Simulation summary

F/a-Al2O3 at 7.2 F atoms nm⁻², surface Al atom (bonded to F and 3 O; 1.6 Å below the adsorbate-free surface's top heavy atom) beside intact adsorbed EtSH, at a coverage of 0.90/nm² / HSE06 ΔSCF on r2SCAN+rVV10 geometries (remark: its lab check passed, but had no case like this; one small patch, and a learned potential made the glass; the surface is metastable, as it has a lower form; a bond of the surface opens) / ΔBE(Al 2p3/2) vs. the substrate peak -0.09 eV
OH-terminated amorphous SiO2 (4.1 OH nm⁻²), Al atom (in C6H20AlN3; bonded to 3 N, and to O of the surface) of reacted Al(NMe2)3 (turned into C6H20AlN3 (with H2 from the slab, on O)), at a coverage of 0.69/nm² / PBEsol ΔSCF on r2SCAN+rVV10 geometries (remark: not checked against measurements; one small patch, and a learned potential made the glass; the surface is metastable, as it has a lower form; other products may be lower) / core-level Al 2p3/2 binding-energy shift (relative to Al bonded to 3 N in gaseous Al(NMe2)3) 1.14 eV
partially F-terminated AlN(0001) (three F to every four top Al atoms), Al atom (in AlCl2; bonded to 2 Cl, and to 2 F of the surface) of reacted AlCl3 (split into AlCl2 (on Al and F) and Cl (on Al)), at a coverage of 1.00/nm² / HSE06 ΔSCF on r2SCAN+rVV10 geometries (remark: not checked against measurements; the slab has an unscreened polarization field; other products may be lower) / Al 2p3/2 BE shift from Al with 3 bonded Cl neighbors in AlCl3 vapor -0.05 eV
clean NiAl(110), surface Al atom (bonded to 6 Ni and 3 Al, and to Cl of the adsorbate; 0.1 Å above the adsorbate-free surface's top heavy atom) beside intact adsorbed MoOCl4, at a coverage of 1.08/nm² / r2SCAN ΔSCF on r2SCAN+rVV10 geometries (remark: its lab check passed, but had no case like this; may be in another magnetic state; at best metastable, as a reacted form is lower) / ΔBE(Al 2p3/2) vs. the substrate peak 0.40 eV / initial-state component of the Al 2p3/2 binding energy shift with respect to the substrate line 0.52 eV / final-state contribution to the Al 2p3/2 core-level shift relative to the substrate peak -0.12 eV
clean RuAl(110), surface Al atom (bonded to 6 Ru and 3 Al, and to F of the adsorbate; level with the adsorbate-free surface's top heavy atom) beside reacted ClF3 (split into Cl (on Al and Ru), F (on Al and Ru) and 2 × F (on Al)), at a coverage of 1.00/nm² / r2SCAN ΔSCF on r2SCAN+rVV10 geometries (remark: its lab check passed, but had no case like this; other products may be lower) / ΔBE(Al 2p3/2) vs. the substrate peak 0.66 eV / initial-state component of the Al 2p3/2 binding energy shift with respect to the substrate line 0.64 eV / final-state contribution to the Al 2p3/2 core-level shift relative to the substrate peak 0.02 eV
Cl–Si(111) (one Si–Cl bond per top-layer atom), Al atom (in C2H6Al; bonded to 2 C, and to Cl of the surface) of reacted AlMe3 (split into C2H6AlCl (with Cl from the slab, with no bond to the surface) and CH3 (on Si)), at a coverage of 0.87/nm² / r2SCAN ΔSCF on r2SCAN+rVV10 geometries (remark: not checked against measurements; other products may be lower) / Al 2p3/2 BE shift from Al bound to 3 C in gas-phase TMA -0.07 eV / initial-state part of the Al 2p3/2 shift (relative to Al bonded to 3 C in gaseous AlMe3) 1.14 eV / final-state (screening) part of the Al 2p3/2 shift (relative to Al bonded to 3 C in gaseous AlMe3) -1.21 eV